Simulation summary

According to r²SCANh, Mg2ZnP2 (magnesium zinc phosphide) (space group P3m1, No. 156) has an enthalpy of formation of -0.66 eV atom⁻¹.
According to DFT-r2SCAN, LiIn4Se5 (space group I4/m) has an enthalpy of formation of -0.73 eV atom⁻¹.
According to r²SCAN+rVV10, TlAlSe2 (thallium aluminum selenide) (space group I4/mcm, No. 140) has an enthalpy of formation of -0.88 eV atom⁻¹.
At the r²SCAN+U level, NiGeSi2O7 (space group P1, No. 1) shows an enthalpy of formation of -2.40 eV atom⁻¹.